r²SCAN+rVV10 shifted to the HSE06 gap gives CaGa6Se10 (space group C2) an index of refraction at 589 nm along a principal axis tilted 36° from a of 2.66, a refractive index at 589 nm for light polarized along b of 2.67 and a n (λ = 589 nm, E at 36° to c) of 2.69.
r2SCAN meta-GGA predicts that Ba₂Pt₅Cu₅ (space group Pmmm) has an ε2^inter(3 eV) of 13 and an ε2^inter(5 eV) of 6.1.
r2SCAN meta-GGA predicts that YBi₂NpO₈ (space group Cmmm) has a shortest Np–O bond length of 1.88 angstrom, a shortest Bi–O bond length of 2.18 angstrom and a shortest Y–O bond length of 2.29 angstrom.
r2SCAN meta-GGA predicts that Ba₂Pt₆BAs (space group R-3m) has an E_f of -0.69 eV/atom.
r2SCAN meta-GGA gives LaRuB₄ (space group Pbam) a plasma frequency ωp of 2.18 eV, a vF,rms of 4.16 ×10⁵ m/s, a resistivity–mean free path product (ρλ) of 44.3 ×10⁻¹⁶ Ω m², a minimum plasma energy ħω_p of 2.09 eV, a ħω_p (max) of 2.23 eV and a resistivity–mean free path product along the best axis of 40.6 ×10⁻¹⁶ Ω m².
r2SCAN meta-GGA gives BaRhZn3 (space group C2/m) an ε2^inter(0.5 eV) of 82, an ε2^inter(0.75 eV) of 46, an ε2^inter(1 eV) of 28, an ε2^inter(1.25 eV) of 22, an ε2^inter(1.5 eV) of 17 and an ε2^inter(2 eV) of 14.
r2SCAN meta-GGA predicts that Mo2Ir5Pd (space group Amm2) has a 4d-projected local density of states at the Fermi level per eV per molybdenum atom of 0.74, a 5d-projected local density of states at the Fermi level per eV per iridium atom of 0.59 and a 4d-projected local density of states at the Fermi level per eV per palladium atom of 0.50.
r²SCAN+rVV10 predicts that Ca₃AsP (space group P2₁/c) has a formation energy relative to the convex hull of 36 meV/atom, a cohesive energy Ec of 3.97 eV/atom and a density of 2.85 g cm⁻³.
HSE06 hybrid DFT gives Na2GaAlSe4 (space group I-4) a theoretical E_gap of 3.23 eV.
r2SCAN meta-GGA gives CaNi₄Ge₂ (space group P4₂/mnm) a CIE L* of 80, a colour parameter a* of 2, a CIE b* of 4 and a C* (CIELAB color) of 4.
r²SCAN shifted to the HSE06 gap predicts that Nd₂Ta₂O₇Cl₂ (space group C2/m) has a n (λ = 589 nm, E at 35° to c) of 2.10, an index of refraction at 589 nm along a principal axis tilted 12° from a of 2.12 and a refractive index at 589 nm for light polarized along b of 2.14.
r2SCAN meta-GGA gives BaAu10Bi (space group Pmmm) a distance between nearest gold atoms of 2.77 angstrom, a shortest Au–Bi bond length of 3.13 angstrom and a shortest Ba–Au bond length of 3.37 angstrom.
r2SCAN meta-GGA predicts that Co₇Ir₃ (space group C2/m) has a spontaneous magnetization of 1.57 T and a P(EF) of -52 %.
r²SCAN+rVV10 gives RbKPtP₂ (space group Cmcm) a theoretical minimum direct band gap with spin-orbit coupling of 0.76 eV.
r²SCAN shifted to the HSE06 gap predicts that K₂Al₂As₂O₇ (space group P-3m1) has a direct absorption onset at α = 1 μm⁻¹ of 5.73 eV, a theoretical absorption onset energy minus bandgap of 0.07 eV, a direct absorption onset at α = 10 μm⁻¹ of 5.84 eV, an α_dir(589 nm) of 0.00 per μm and a η_max of an ideal 0.5 μm thick solar cell (direct transitions only) of 0.0 %.
r²SCAN+rVV10 gives LaYScTe₃ (space group P2₁/m) a Vzz at the La nucleus of 6.66 ×10²¹ V/m², an electric field gradient asymmetry η at the lanthanum nucleus of 0.22, an unsigned quadrupole coupling constant (QCC) of La of 33.2 MHz, a max. NQR freq. (La) of 7.07 MHz, a Vzz at the Y nucleus of 1.11 ×10²¹ V/m² and an electric field gradient asymmetry η at the yttrium nucleus of 0.02.
r²SCAN+U predicts that Cs₂CeCo₂O₆ (space group R-3m) has an electron DOS mass mde of 22 m₀, an electron effective density of states (Nc) at 300 K of 2.7e+21 cm^-3, a gap to the next-higher conduction band in the same spin channel of 0.00 eV, an effective mass of holes of 11 m₀, a hole DOS effective mass of 15 m₀ and an effective density of states in the valence band at 300 K of 1.4e+21 cm^-3.
r²SCAN+rVV10 predicts that TlCdScTe₃ (space group P2₁/m) has an E_f of -0.84 eV/atom.
r²SCAN+rVV10 gives cadmium selenide (CdSe) (space group R3m) an ab-plane hole mass of 0.96 m₀ and a hole effective mass along the c axis of 1.2 m₀. In experiments on CdSe (P63mc), the hole mass is 1.1 m_e (along c). In experiments on CdSe (hexagonal, P63mc), the hole mass is 0.45 m_e (in the basal plane, 298 K).
r²SCAN+rVV10 gives SrCaMg₂Bi₄ (space group I4mm) a volume per atom of 30.4 Å3/atom.
r²SCAN+U gives CuCrTaO₆ (space group P4₂nm) a shortest Cr–O bond length of 1.87 angstrom, a shortest Ta–O bond length of 1.95 angstrom and a shortest Cu–O bond length of 1.96 angstrom.
r2SCAN meta-GGA predicts that Ba₂Au₄In₃Ge (space group P-4m2) has an occupation n_5p per Ba atom of 6.0, an EF-referenced center of mass of the occupied Ba 5p partial DOS of -13.79 eV, an occupation n_5d per Au atom of 9.6, an EF-referenced center of mass of the occupied Au 5d partial DOS of -4.78 eV, an occupation n_5s per In atom of 1.5 and an EF-referenced center of mass of the occupied In 5s partial DOS of -5.47 eV.
r2SCAN meta-GGA gives Sc₃InSn₂ (space group C2/c) a volume per atom of 22.8 Å3/atom.
r²SCAN+rVV10 gives Au5Bi6 (space group C2/m) a 5d-projected local density of states at the Fermi level per eV per gold atom of 0.086, a 6s-projected local density of states at the Fermi level per eV per bismuth atom of 0.024 and a 6p-projected local density of states at the Fermi level per eV per bismuth atom of 0.51.